Simulation summary

DD-r2SCAN run on tetragonal strontium titanium oxide [I4/mcm], substitutional magnesium impurity at the titanium site (Mg(Ti)), total magnetic moment 1 μB for q = -1 and 0 μB for q = -2 (remark: one charge is never the lowest (negative U); depends on the cell's size; may include a distortion of the host itself) finished: mass-weighted displacement ΔQ between the charge states (-1/-2) = 2.96 amu^½ Å, largest displacement of an atom between the charge states (-1/-2) = 0.22 Å
r2SCAN+rVV10 run on isolated Re atom on defective free-standing ML 1H-MoTe2 (one V_Te, upper Te sublayer), at the first-order saddle point of the penetration path (remark: the top is a crossing of two electronic states) finished: deformation energy of the sheet = 0.29 eV
DFT-r2SCAN run on Mo [Im-3m], free-standing 2.9 nm thick (110) film, 13 atomic layers, with 7.1 F atoms/nm² adsorbed in an ordered layer on the top face (remark: this method missed its lab check on elements' work functions) finished: work function (mean of the top and bottom faces) = 4.87 eV
DD-PBE0 on HSE06 geometries run on anatase (titania), substitutional nickel impurity at the titanium site (Ni(Ti)), -2 charge state, S = 1, approximate D2d symmetry finished: net spin on all the Ni atoms = 1.69 electrons, net spin on all the O atoms = 0.24 electrons, net spin on all the Ti atoms = 0.07 electrons
LAK with a full core hole on r2SCAN geometries run on a-In–Ga–Zn–O with cation ratio In:Ga:Zn = 3:1:2, O atom (neighbours Zn at 1.95 Å (which has 4 O), In at 2.05 Å (5 O), In at 2.06 Å (6 O)), no defects, quench #7, broadening = 1 eV, energy calibrated to expt. ZnO peak (remark: such values missed their lab check; a learned potential made the glass) finished: onset of the O K-edge absorption (where the cross-section reaches 0.25 Mb) = 531.52 eV, centroid of the O K-edge absorption (over 528 to 548 eV) = 538.32 eV, peak energy of the O K-edge absorption (1st of 2 peaks) = 533.8 eV, peak energy of the O K-edge absorption (2nd of 2 peaks) = 536.4 eV
DFT-r2SCAN run on sphalerite-type Al0.75Sc0.25N with 8.33% Be occupancy of the cation sites and 8.33% O occupancy of the anion sites, 0 GPa, Al32Sc12Be4N44O4 quasirandom supercell, single configuration (remark: not checked against measurements) finished: energy relative to the wurtzite phase = 98.5 meV per formula unit
RPBE//rev-vdW-DF2 run on elementary step AlH(CH3)2* → AlH(CH3)* + CH3* on RhAl(110) (Al/Rh termination) precovered with 3.0 CH2CHCH2 per nm², lateral cell area: 1.01 nm² (remark: this method puts whole depositions too far uphill) finished: reaction energy (each species adsorbed separately) = -0.05 eV
harmonic transition-state theory on RPBE//rev-vdW-DF2 run on the reaction Ir(CH2CHCHCH2)(Cp)* → Ir(CH2CHCHCH2)* + (Cp)* on Ir(211) precovered with 1.6 (Cp) per nm², 1.82 nm² cell (remark: the barrier may be too high, as the path starts above the reactants' lowest state; DFT didn't follow the whole path; may be too fast, as any rise to the separated fragments isn't counted) finished: log10 of the forward rate constant in s⁻¹ (200 °C) = -14.0, log10 of the forward rate constant in s⁻¹ (300 °C) = -9.5, log10 of the forward rate constant in s⁻¹ (400 °C) = -6.3, log10 of the reaction probability per collision from the gas (300 °C, if the layer doesn't block it) = -15.0
DFT-r2SCAN run on cubic zinc(II) selenide, vacancy-aluminum pair (V(Zn)–Al(Zn)), Cs-symmetric defect, net charge -1 finished: mean distance from Al to 4 Se neighbours (for the defect's Al, 64-site cell, one k-point) = 2.412 Å, net spin moment = 0 μB
LAK on r2SCAN geometries run on amorphous In-Ga-Zn oxide (In:Ga:Zn = 2:3:1), In atom (bonded to 4 O at 2.06 to 2.14 Å), defect-free, quenched sample 7 (remark: such values missed their lab check, which had only other elements; a learned potential made the glass) finished: quadrupole coupling C_Q of ¹¹⁵In = -170 MHz
r2SCAN+rVV10//rev-vdW-DF2 run on WF6* on Si-terminated tetragonal WSi2(112) with Cl* preadsorbed at 6.4 nm⁻², lateral cell area: 1.24 nm² (remark: the same calculation in rev-vdW-DF2 missed its lab check on clean surfaces; the surface itself rearranges; the layer has a lower arrangement that the search missed; may include a further rebuilding of the surface; it binds differently on the clean surface) finished: change in adsorption energy from the clean surface (positive if weaker) = 1.08 eV
rev-vdW-DF2//r2SCAN+rVV10 run on initially bare rutile GeO2(110), after replacing 0.9 O per nm² by S, reaction O(surface) + H2S(g) → S(surface) + H2O(g), A = 1.07 nm² per surface cell (remark: not checked against measurements; sensitive to the slab's thickness) finished: mean reaction energy (from zero up to this coverage) = -0.04 eV
HSE06-D3(BJ)//r2SCAN+rVV10 with a ωB97M-V cluster correction run on Ge(110), with one H on each top Ge atom, etch step (*Ge)(*GeH)2GeH + N2O(g) → (*GeH)2GeH-O-*Ge + N2(g) (N2O inserting O into the Ge-Ge back bond), 1.36 nm² cell (remark: not checked against measurements) finished: adsorption energy before reaction (negative if bound) = -0.13 eV, reaction energy (from the separated reactants to the separated products) = -2.98 eV, reaction energy (from the separated reactants to the adsorbed products, before desorption) = -3.07 eV, desorption energy of the gaseous product = 0.09 eV
DFT-HSE06 run on interstitial O near the interface of SiO2 on the polar faces of 4H-SiC, 4.6 Å into the 4H-SiC from interface 1, the Si face, (0001), of 4H-SiC against SiO2, bonded to 1 C + 1 Si at charge 0, bonded to 3 Si at charge -2 (remark: one site in one model; a metastable level; a charge may be bound only by the small cell; this method missed its lab check) finished: transition level above valence band of 4H-SiC (-1/-2) = 2.36 eV, transition level below conduction band of 4H-SiC (-1/-2) = 0.78 eV, transition level above valence band of amorphous SiO2 (-1/-2) = 4.47 eV, transition level below conduction band of amorphous SiO2 (-1/-2) = 3.00 eV
r2SCAN on HSE06 geometries run on 4H-silicon carbide [P63mc], fluorine-carbon pair (F(C)–C(Si)), 4H polytype, charge 0, spin 1/2, on the hexagonal site of Si and the quasi-cubic site of C, about Cs symmetry, nucleus: Si with 4 C at 1.87 to 2.00 Å, 3.22 Å from the atom with the most spin finished: net spin on the atom (in its Voronoi cell) = 0.042 electrons
transition-state theory with Eckart tunneling on PW6B95-D3(BJ)//ωB97X-D3(BJ) run on homogeneous gas reaction in which PtCl2(CO)2 and GeH4 swap ligands to yield PtHCl(CO)2 and GeH3Cl (remark: not checked against measurements) finished: log10 of the rate constant in cm³ molecule⁻¹ s⁻¹ (100 °C, high-pressure limit) = -28.4, log10 of the rate constant in cm³ molecule⁻¹ s⁻¹ (200 °C, high-pressure limit) = -25.2, log10 of the rate constant in cm³ molecule⁻¹ s⁻¹ (300 °C, high-pressure limit) = -23.1, log10 of the rate constant in cm³ molecule⁻¹ s⁻¹ (400 °C, high-pressure limit) = -21.6
RPBE//r2SCAN+rVV10 run on dimerized Si(100)-(2×1) with one terminal Si-I bond per dimer atom, etch step (*Si)2(*SiI)SiI + HF(g) → (*Si)2SiIF + *SiHI (HF breaking the Si-Si dimer bond), 1.18 nm² slab model (remark: r2SCAN+rVV10 missed its lab check on barriers; a higher saddle may lie on the way; a lower path may exist; includes the strain of a crowded layer) finished: activation barrier (from the adsorbed state) = 2.69 eV, transition-state energy (relative to the separated reactants) = 2.64 eV, reverse barrier = 1.72 eV
r2SCAN+rVV10 run on ZrO2 in space group Pca2₁ (No. 29), (011) orientation, +1% biaxial strain, uniform P reversal, +P → tetragonal → -P (remark: not checked against measurements) finished: switching barrier = 44.1 meV per formula unit, spontaneous polarization (half the charge switched along c) = 51.0 μC/cm², spontaneous polarization (normal to the film) = 35.6 μC/cm²
harmonic transition-state theory on RPBE//rev-vdW-DF2 run on the reaction SiH2Cl2* → SiH2Cl* + Cl* on Co/Si-terminated CoSi(100) precovered with 3.2 Me-amd per nm², 1.56 nm² cell, Me-amd: N,N'-dimethylacetamidinate (remark: it may split as it lands; the layer has a lower arrangement that the search missed; the reactant is unbound in this method, so this means little) finished: log10 of the forward rate constant in s⁻¹ (200 °C) = -9.7, log10 of the forward rate constant in s⁻¹ (300 °C) = -6.2, log10 of the forward rate constant in s⁻¹ (400 °C) = -3.7
ωB97X-D3(BJ) run on insertion reaction SiBr4 + SiHCl → SiHBrClSiBr3 in the gas phase finished: Hirshfeld charge on the less positive Si at the reaction site in the product = 0.18 e, Hirshfeld charge on the more positive Si at the reaction site in the product = 0.22 e
DD-r2SCAN run on β-silicon nitride, vacancy-germanium pair (V(N)–Ge(Si)), global-minimum configuration found for each charge state (remark: not checked against measurements) finished: relaxation volume (charge 0) = 1.1 Å³
DFT-r2SCAN run on gallium zinc oxide (amorphous, 5 Ga per 1 Zn), Ga atom (neighbours O at 1.85, 1.89, 1.91 and 1.93 Å; nearest metal Ga at 3.05 Å; 3.97 Å from the defect) at an O vacancy (charge +2; the missing O was bonded to 3 Ga; nearest metals Ga at 1.9 Å, Ga at 2.8 Å, Ga at 2.9 Å, Ga at 3.1 Å and Ga at 3.6 Å) (remark: not checked against measurements; a learned potential made the glass; includes a lasting rearrangement of the glass; without the cell's charged background, about 0.2 eV higher per unit of positive charge; with the core hole its sign may differ) finished: initial-state Ga 1s binding-energy shift (relative to its element's mean in the defect-free film) = 0.73 eV, initial-state Ga 1s binding-energy shift (relative to the same atom without the defect) = 1.03 eV
DFT-HSE06 run on monoclinic gallia, lithium-lithium pair (Li(i)–Li(Ga)), charge 0, spin 1/2, on the Ga site with 4 O at a mean 1.84 Å, about C1 symmetry, nucleus: O with 2 Ga at 1.88 to 2.00 Å and 1 Li at 1.90 Å, with the most spin (remark: a lower, rearranged state exists) finished: isotropic ¹⁷O hyperfine coupling a = -66.7 MHz, axial ¹⁷O hyperfine coupling b (A∥ = a + 2b) = -124 MHz, quadrupole coupling eQVzz/h of ¹⁷O = -12.6 MHz, field-gradient asymmetry η = 0.59, net spin on the atom (in its Voronoi cell) = 0.805 electrons, net s spin on the atom (in its PAW sphere) = 0.014 electrons
G₀W₀@r2SCAN + r2SCAN relaxation energies run on ordered Mg0.25Zn0.75Se [P-43m], substitutional tin impurity at the magnesium site (Sn(Mg)), ordered alloy (remark: the host's gap may be too narrow; not converged with the cell's size; not checked against measurements) finished: transition level above valence band (+2/+1) = 1.59 eV, transition level above valence band (+1/0) = 1.91 eV